monoclinic hafnium oxide (space group P21/c), Zr-for-Hf substitution complexed with a Ca-for-Hf substitution, q = -2; r²SCAN; q_Bader(O) averaged over 3 atoms 3.0 Å from the defect center: -1.32 e; q_Bader(Hf) for one atom 3.1 Å from the defect center: 2.63 e; q_Bader(O) for one atom 3.4 Å from the defect center: -1.35 e; q_Bader(O) averaged over 2 atoms 3.8 Å from the defect center: -1.35 e; q_Bader(O) for one atom 4.1 Å from the defect center: -1.36 e; q_Bader(O) for one atom 4.2 Å from the defect center: -1.34 e
hydroxylated hexagonal La2O3(0001), with 10.0 OH per nm², surface O atom (bonded to 2 La, and to W of the adsorbate; 0.2 Å above the adsorbate-free surface's top heavy atom) beside the adsorbed product of the step O-H* + WF6 → O-WF5* + HF, coverage 0.83 per nm²; r2SCAN on r2SCAN+rVV10 geometries (remark: one of several forms of this termination; the surface is metastable, as it has a lower form; the product may have lower forms; a little less sure, as it converged slowly); QTAIM charge of O in the presence of the core hole, including the hole's charge: -0.68 e
amorphous SiO2 terminated with 2.1 OSiMe3 and 2.1 OH per nm², O atom (in C5H8O2; bonded to H and C; donating an H bond to O) of reacted acetylacetone (enol) (turned into C6H11O2 (with CH3 from the slab, on Si)), 0.69 nm⁻² coverage; r2SCAN on r2SCAN+rVV10 geometries (remark: one small patch, and a learned potential made the glass; the surface is metastable, as it has a lower form; other products may be lower); Bader effective charge of oxygen in the ground state: -1.26 e; QTAIM charge of O in the presence of the core hole, including the hole's charge: -0.74 e; increase in the adsorbate's Bader electron population with the core hole (an overestimate of the charge transfer): 0.14
beta-gallium oxide, Li-for-Ga substitution complexed with a Li-for-Ga substitution, charge 0, on the Ga site with 4 O at 1.84 to 1.87 Å, atom: O with 1 O at 1.50 Å, 2 Ga at 1.96 to 2.14 Å and 1 Li at 2.05 Å, 2.1 Å from the defect; r²SCAN; ground-state partial charge on oxygen from Bader analysis: -0.71 e; Δq_Bader(O) relative to the pristine bulk: 0.59 e